First-principles data

Calculations on the gas-phase reaction MoO2Br2 + Si(OCH3)(OSiH3)3 → MoO2(CH3O)Br + SiBr(OSiH3)3 (second reactant: a molecular model of a methoxy group; surface modeled: silica) with CCSD(T)//ωB97X-D3(BJ) (remark: not checked against measurements) yield a reaction enthalpy ΔHr (298 K) of 40.4 kJ mol⁻¹.
With ωB97M(2)//PBE0-D3(BJ), we obtain for the gas-phase reaction Se(iPr)2 → SeH(iPr) + propene (remark: not checked against measurements) a ΔrH(298 K) of 92.1 kJ mol⁻¹.
With ωB97M-V//ωB97X-D3(BJ), we obtain for the gas-phase oxygen atom transfer reaction MoO2I2 + CO → MoOI2 + CO2 (remark: this method missed its lab check on transition metals' reaction enthalpies) a reaction enthalpy ΔHr (298 K) of 20.2 kJ mol⁻¹, a ΔG_rxn (100 °C, 1 bar) of 15.2 kJ mol⁻¹, a ΔG_rxn (200 °C, 1 bar) of 14.2 kJ mol⁻¹, a ΔG_rxn (300 °C, 1 bar) of 13.5 kJ mol⁻¹ and a ΔG_rxn (400 °C, 1 bar) of 12.8 kJ mol⁻¹.
With ωB97M-V//ωB97X-D3(BJ), we obtain for gas-phase ligand exchange between MoF6 and SiH2I2 to form MoF5I and SiH2FI (remark: not checked against measurements) a reaction enthalpy ΔHr (298 K) of -5.7 kJ mol⁻¹, a ΔG_rxn (100 °C, 1 bar) of -13.7 kJ mol⁻¹, a ΔG_rxn (200 °C, 1 bar) of -15.6 kJ mol⁻¹, a ΔG_rxn (300 °C, 1 bar) of -17.5 kJ mol⁻¹ and a ΔG_rxn (400 °C, 1 bar) of -19.3 kJ mol⁻¹.
With r²SCAN-D4//PBE0-D3(BJ), we obtain for the gas-phase reaction OsCp2 + NH3 → OsCp(NH2) + CpH (remark: not checked against measurements) a ΔrH(298 K) of 279.0 kJ mol⁻¹.
With r²SCAN-D4//ωB97X-D3(BJ), we obtain for the bimolecular oxidative-addition reaction between PtCl2(CO)(g) and NH3(g) producing PtH(NH2)Cl2(CO)(g) (remark: the same calculation in ωB97M-V missed its lab check on transition metals' reaction enthalpies) a reaction enthalpy ΔHr (298 K) of 5.8 kJ mol⁻¹.
Calculations on the gas-phase reaction Co(iPr-dad)2 → Co(CH3CH(CH3)NCHCHNCHCH3)(iPr-dad) + CH3 (iPr-dad: 1,4-diisopropyl-1,4-diazabutadiene) with optB88-vdW//PBE0-D3(BJ) (remark: not checked against measurements) yield a heat of reaction, ΔH, at 298 K of 216.7 kJ mol⁻¹.
Calculations on the gas-phase reaction Sc(acac)3 → Sc(CH3C(O)CHC(CH2)O)(acac) + Hacac (Hacac: acetylacetone (enol), acac: acetylacetonate) with optB88-vdW//PBE0-D3(BJ) (remark: not checked against measurements) yield a heat of reaction, ΔH, at 298 K of 270.5 kJ mol⁻¹.
With PBE0-D3(BJ), we obtain for the gas-phase reaction Si(NEtMe)4 + NH3 → Si(NH2)(NEtMe)3 + HNEtMe (remark: not checked against measurements) a ΔrH(298 K) of 7.4 kJ mol⁻¹ and a reaction entropy at a temperature of 298 K and a pressure of 1 bar of 45 J/(mol K).
With r²SCAN-D4//PBE0-D3(BJ), we obtain for the gas-phase reaction Al(CH3O)(CH3)2 → Al(CH3O) + C2H6 (remark: not checked against measurements) a heat of reaction, ΔH, at 298 K of 123.8 kJ mol⁻¹.
Calculations on the gas-phase reaction (CH3)3CNH2 → CH3C(CH3)NH2 + CH3 with optB88-vdW//PBE0-D3(BJ) yield a heat of reaction, ΔH, at 298 K of 316.9 kJ mol⁻¹.
Calculations on the gas-phase reaction Fe(hfac)3 + H2O → Fe(OH)(hfac)2 + Hhfac (hfac: hexafluoroacetylacetonato) with ωB97M-V//PBE0-D3(BJ) (remark: not checked against measurements; a ground state's spin is unsure) yield a ΔrH(298 K) of 76.1 kJ mol⁻¹, a Gibbs free energy of reaction at 298 K and 1 bar of 56 kJ mol⁻¹, a Gibbs free energy of reaction at 500 K and 1 bar of 39 kJ mol⁻¹ and a Gibbs free energy of reaction at 700 K and 1 bar of 23 kJ mol⁻¹.
With optB88-vdW//PBE0-D3(BJ), we obtain for the gas-phase reaction CH3C(CH3)NCCH → CH3CNCCH + CH3 (remark: not checked against measurements) a heat of reaction, ΔH, at 298 K of 368.7 kJ mol⁻¹.
With ωB97M-V//ωB97X-D3(BJ), we obtain for the gas-phase ligand exchange Pt(acac)2 + Si2H6 → PtH(acac) + CH3C(O)CHC(CH3)OSiH2SiH3 (acac: acetylacetonate) (remark: not checked against measurements) a reaction enthalpy ΔHr (298 K) of 119.5 kJ mol⁻¹, a ΔG_rxn (100 °C, 1 bar) of 92.1 kJ mol⁻¹, a ΔG_rxn (200 °C, 1 bar) of 85.0 kJ mol⁻¹, a ΔG_rxn (300 °C, 1 bar) of 77.8 kJ mol⁻¹ and a ΔG_rxn (400 °C, 1 bar) of 70.7 kJ mol⁻¹.
With PBE0-D3(BJ), we obtain for the gas-phase reaction Sc(OiPr)3 → ScH(OiPr)2 + Me2CO (remark: not checked against measurements) a ΔrH(298 K) of 231.8 kJ mol⁻¹ and a reaction entropy at a temperature of 298 K and a pressure of 1 bar of 174 J/(mol K).
Calculations on the gas-phase ligand exchange SiBr4 + SiH3N(CH3)2 → SiBr3N(CH3)2 + SiH3Br with ωB97M-V//ωB97X-D3(BJ) (remark: not checked against measurements) yield a reaction enthalpy ΔHr (298 K) of -35.8 kJ mol⁻¹, a ΔG_rxn (100 °C, 1 bar) of -39.7 kJ mol⁻¹, a ΔG_rxn (200 °C, 1 bar) of -40.4 kJ mol⁻¹, a ΔG_rxn (300 °C, 1 bar) of -41.2 kJ mol⁻¹ and a ΔG_rxn (400 °C, 1 bar) of -41.9 kJ mol⁻¹.
With r²SCAN+rVV10//PBE0-D3(BJ), we obtain for the gas-phase reaction MoOBr2 → MoBr2 + O (remark: not checked against measurements) a heat of reaction, ΔH, at 298 K of 660.7 kJ mol⁻¹.
Calculations on the gas-phase reaction IrBr3 + NH3 → IrBr2(NH2) + HBr with PBE0-D3(BJ) (remark: not checked against measurements; a ground state's spin is unsure) yield a ΔrH(298 K) of 22.1 kJ mol⁻¹ and a reaction entropy at a temperature of 298 K and a pressure of 1 bar of -18 J/(mol K).
With ωB97M-V//PBE0-D3(BJ), we obtain for the gas-phase reaction CH3C(CH3)NC(CH3)O → CH3C(CH3)NCO + CH3 a heat of reaction, ΔH, at 298 K of 312.9 kJ mol⁻¹.
Calculations on the gas-phase oxidative addition WCp2 + H2O → WHCp2(OH) with PBE0-D3(BJ)//ωB97X-D3(BJ) (remark: the same calculation in ωB97M-V missed its lab check on transition metals' reaction enthalpies; strong spin-orbit coupling is left out) yield a reaction enthalpy ΔHr (298 K) of -135.2 kJ mol⁻¹.
Calculations on the silyl-transfer reaction ZnCl2 + SiHCl3 → Zn(SiCl3)Cl + HCl in the gas phase with r²SCAN-D4//ωB97X-D3(BJ) (remark: not checked against measurements) yield a reaction enthalpy ΔHr (298 K) of 87.3 kJ mol⁻¹.
With r²SCAN-D4//ωB97X-D3(BJ), we obtain for the gas-phase conversion of SiHCl3 to SiHCl2OCHO via protonolysis by HCOOH with release of HCl a reaction enthalpy ΔHr (298 K) of 5.0 kJ mol⁻¹.
Calculations on the gas-phase reaction SiH3(vinyl) → SiH4 + C2H2 with ωB97M-V//PBE0-D3(BJ) (remark: not checked against measurements) yield a ΔrH(298 K) of 173.8 kJ mol⁻¹, a Gibbs free energy of reaction at 298 K and 1 bar of 139 kJ mol⁻¹, a Gibbs free energy of reaction at 500 K and 1 bar of 114 kJ mol⁻¹ and a Gibbs free energy of reaction at 700 K and 1 bar of 89 kJ mol⁻¹.
Calculations on the gas-phase reaction ZrCp2Cl2 → ZrCp2Cl + Cl with r²SCAN-D4//PBE0-D3(BJ) (remark: not checked against measurements) yield a heat of reaction, ΔH, at 298 K of 426.4 kJ mol⁻¹.
With PBE0-D3(BJ), we obtain for the gas-phase reaction Ga(NMe2) → GaH + MeN=CH2 (remark: not checked against measurements) a ΔrH(298 K) of 185.8 kJ mol⁻¹ and a reaction entropy at a temperature of 298 K and a pressure of 1 bar of 144 J/(mol K).
With r²SCAN-D4//PBE0-D3(BJ), we obtain for the gas-phase reaction TeH(NHtBu) → Te + tBuNH2 (remark: not checked against measurements; spin-orbit coupling is treated only roughly) a ΔrH(298 K) of 52.3 kJ mol⁻¹.
Calculations on the gas-phase reaction MoCpEt(CO)3 + H2 → MoCpH(CO)3 + C2H6 with ωB97M(2)//PBE0-D3(BJ) (remark: not checked against measurements) yield a ΔrH(298 K) of -89.1 kJ mol⁻¹.
Calculations on the gas-phase ligand exchange Al(CH3CH(CH3)O)(CH3)2 + SiH2Cl2 → Al(CH3)2Cl + SiH2ClOCH(CH3)2 with ωB97M-V//ωB97X-D3(BJ) (remark: not checked against measurements) yield a reaction enthalpy ΔHr (298 K) of -44.7 kJ mol⁻¹, a ΔG_rxn (100 °C, 1 bar) of -43.6 kJ mol⁻¹, a ΔG_rxn (200 °C, 1 bar) of -43.4 kJ mol⁻¹, a ΔG_rxn (300 °C, 1 bar) of -43.3 kJ mol⁻¹ and a ΔG_rxn (400 °C, 1 bar) of -43.1 kJ mol⁻¹.
With ωB97M(2)//PBE0-D3(BJ), we obtain for the gas-phase reaction GeMe3(NEtMe) → GeMe3(NHMe) + C2H4 (remark: not checked against measurements) a ΔrH(298 K) of 79.3 kJ mol⁻¹.
Calculations on the abstraction reaction WCl6 + CH3 → WCl5 + CH3Cl in the gas phase with ωB97M-V//ωB97X-D3(BJ) (remark: this method missed its lab check on transition metals' reaction enthalpies; strong spin-orbit coupling is left out) yield a reaction enthalpy ΔHr (298 K) of -163.9 kJ mol⁻¹, a ΔG_rxn (100 °C, 1 bar) of -175.0 kJ mol⁻¹, a ΔG_rxn (200 °C, 1 bar) of -177.3 kJ mol⁻¹, a ΔG_rxn (300 °C, 1 bar) of -179.3 kJ mol⁻¹ and a ΔG_rxn (400 °C, 1 bar) of -181.1 kJ mol⁻¹.
Calculations on the gas-phase insertion TiCpCl3 + SiH2 → Ti(SiH2Cl)CpCl2 with CCSD(T)//ωB97X-D3(BJ) (remark: the same calculation in ωB97M-V missed its lab check on transition metals' reaction enthalpies) yield a reaction enthalpy ΔHr (298 K) of -184.8 kJ mol⁻¹.
With r²SCAN-D4//ωB97X-D3(BJ), we obtain for gas-phase ligand exchange between MoF6 and Al(CH3)3 to form Mo(CH3)F5 and Al(CH3)2F (remark: not checked against measurements) a reaction enthalpy ΔHr (298 K) of -58.7 kJ mol⁻¹.